Simulation summary

Compound, Case, Theory, Remark, (-1/-2) charge transition level above the VBM of InP [eV]
In on P's site near the interface of Al2O3 on In-terminated InP(001), "4.7 Å into the InP from interface 2, the lower cation-terminated (001) face of InP against Al2O3, at a site bonded to 4 In", r²SCAN, one site in one model; one charge is only metastable; the same calculation in HSE06 missed its lab check, 1.18